hexagonal Zr6PtSb2 (10-10) surface in P-62m, top layer Zr, then Sb / r²SCAN / tensile surface stress averaged over directions: 0.3 N/m